Within PBEsol on rescaled r2SCAN geometries, a freestanding 1.12 nm thick membrane with (111) surface orientation, made of RuAl in Pm-3m (13 atomic layers, both faces Al-terminated, with 6.5 F atoms/nm² adsorbed in an ordered layer on the top face, 300 K, current along [10-1]) (remark: not checked against measurements) is found to have a Sharvin conductance per unit width with E<sub>F</sub> shifted by -0.2 eV of 12.1 G₀/nm, a Sharvin conductance per unit width with E<sub>F</sub> shifted by -0.1 eV of 11.5 G₀/nm, a Sharvin conductance per unit width with E<sub>F</sub> shifted by +0.1 eV of 9.65 G₀/nm and a Sharvin conductance per unit width with E<sub>F</sub> shifted by +0.2 eV of 8.28 G₀/nm.
the second transition state in the aqueous cleavage of the Si-N bond of Si(NH2)3-N(SiH3)2 (a cluster model of silicon nitride) by water (helped by acetic acid) (3 further explicit waters, etchant at 1 mol/L, associative path; at this point: H transfer) was studied in ωB97M-V/SMD//B3LYP-D4, where its Wiberg bond order between the central Si and the leaving N equals 0.66, its net atomic charge of the silicon centre from intrinsic atomic orbitals equals 1.70 e and its leaving-nitrogen IAO charge equals -1.33 e.
Within HSE06 ΔSCF, an O atom (bonded to 3 Al at 1.71 to 1.84 Å; 2.3 Å from the defect's centre; 2.8 Å into the amorphous Al2O3 from the interface) at an O vacancy (charge +2; 2.6 Å into the amorphous Al2O3 from the interface) in a stack of amorphous Al<sub>2</sub>O<sub>3</sub> on an amorphous SiO<sub>2</sub> substrate (remark: atoms' shifts narrowly missed their lab check; one small model of the interface; not converged with the cell's size) is found to have an O 1s core-level shift with respect to the mean binding energy in the interior of a-Al<sub>2</sub>O<sub>3</sub> without the defect of 2.96 eV.
Within r2SCAN on HSE06 geometries, an oxygen self-interstitial next to titanium at the hafnium position in ferroelectric orthorhombic HfO<sub>2</sub> (charge +1, spin 1/2, about C1 symmetry, nucleus: Hf with 7 O at 2.03 to 2.25 Å, 4.61 Å from the atom with the most spin) (remark: this charge is never the stable one; the electron may be partly the host's own) is found to have an integrated spin magnetization in the atom's Voronoi volume of 0.001 electrons.
Within PBEsol, random substitution of aluminum by tin in NiAl in Pm-3m (6.1 per 100 lattice sites, or 12% of the Al sites) is found to have a typical nearest-neighbour Sn–Sn separation of 3.69 Å, a typical shortest Sn–Al distance for each Sn atom of 2.89 Å, a typical shortest Sn–Ni distance for each Sn atom of 2.54 Å, a typical nearest-neighbour Al–Al separation of 2.83 Å, a typical shortest Al–Ni distance for each Al atom of 2.45 Å and a typical nearest-neighbour Ni–Ni separation of 2.81 Å.
The etch step HF(g) → F (on 1 In) + H (on 1 O) (HF splitting its H-F bond, starting over In and O) on fluorinated bixbyite In<sub>2</sub>O<sub>3</sub>(111), F areal density 10.1 × 10¹⁴ cm⁻² (1.78 nm² cell) was studied in rev-vdW-DF2//r2SCAN+rVV10 (remark: not checked against measurements; a higher saddle may lie on the way; the surface has many forms, and lower ones may exist), where its barrier height measured from the adsorbed state equals 0.62 eV, its relative energy of the transition state, with the separated reactants as zero equals -0.32 eV and its activation barrier in the reverse direction equals 0.07 eV.
Within r2SCAN, Mg-doped Σ13 (431)[-111] symmetric tilt grain boundary in fcc Cu (one solute atom per 0.98 nm²) (remark: not checked against measurements) is found to have a free-surface segregation energy, ΔE<sub>seg</sub>^FS, relative to substitutional solute in bulk Cu, with the solute where cleavage leaves it (negative = segregation favored) of -0.73 eV.
Within LDA, monoclinic (P21/c) Hf0.5Zr0.5O2 with Zn on 3.12% of the cation sites and compensating vacancies on 1.56% of the O sites (clamped to the polar phase's (111) plane at +2% biaxial strain, in its own lowest orientation, one quasi-random Zr16Hf15ZnO63 cell) (remark: not checked against measurements) is found to have a pseudocubic short-axis length of 4.912 Å, a middle pseudocubic lattice parameter of 5.056 Å and a longest pseudocubic lattice parameter of 5.277 Å.
Within HSE06 ΔSCF on r2SCAN+rVV10 geometries, a surface Zr atom (bonded to 6 O, and to N of the adsorbate; 1.5 Å below the adsorbate-free surface's top heavy atom; one of 2 alike) beside the adsorbed product of the step O-H* + Ti(NMe2)4 → O-Ti(NMe2)3* + HNMe2 on hydroxylated m-ZrO<sub>2</sub>(-111) at a bridging OH coverage of 4.5 nm⁻² (coverage 0.75 per nm²) (remark: its lab check passed, but had no case like this; the product may have lower forms; less sure for a transition metal in a compound) is found to have an E<sub>B</sub>(Zr 3d5/2) − E<sub>B</sub>(substrate Zr 3d5/2) of -0.10 eV.
A surface O atom (bonded to Al, and to Si of the adsorbate; 0.1 Å below the adsorbate-free surface's top heavy atom) beside the adsorbed product of the step O-H* + SiH(NMe2)3 → O-SiH(NMe2)2* + HNMe2 on hydroxylated α-Al<sub>2</sub>O<sub>3</sub>(0001) surface with 5.1 terminal and 5.1 bridging OH groups per nm² (coverage 0.73 per nm²) was studied in HSE06 ΔSCF on r2SCAN+rVV10 geometries (remark: its lab check passed, but had no case like this; the product may have lower forms), where its O 1s binding energy (referenced to the vacuum level of the adsorbate-free surface, calibrated to one measured line) equals 536.50 eV and its E<sub>B</sub>(O 1s) − E<sub>B</sub>(substrate O 1s) equals 0.01 eV.
Sulfur at the oxygen position next to aluminum at the silicon position in alpha-quartz SiO<sub>2</sub> in P3<sub>2</sub>21 (in its lowest form at each charge) was studied in r2SCAN (remark: not checked against measurements), where its V<sub>rel</sub> (q = +1, E<sub>F</sub> = VBM) equals 2.7 Å³, its relaxation volume in charge state +1 with the Fermi level at the conduction band minimum equals 17.6 Å³, its slope of defect formation energy vs. (001) biaxial tensile strain, charge state +1, Fermi level at VBM equals 32 meV/%, its dE_f/dε for uniaxial stress ∥ [100] (ε > 0 in tension, q = +1, E<sub>F</sub> = E<sub>VBM</sub>, min. over orientations) equals -71 meV/% and its formation energy change per unit tensile strain under [100] uniaxial stress, highest value over orientations, q = +1, E<sub>F</sub> at the valence band maximum equals 61 meV/%.
Within PBEsol on HSE06 geometries, lithium at the zinc position next to hafnium at the indium position in InGaZnO<sub>4</sub> in P2/m (Ga and Zn ordered in rows, charge +1, spin 1/2, on the In site with 6 O at a mean 2.19 Å, about C1 symmetry, nucleus: Hf with 7 O at 2.05 to 2.36 Å, part of the defect, 4.34 Å from the atom with the most spin) is found to have an integrated spin magnetization in the atom's Voronoi volume of -0.001 electrons.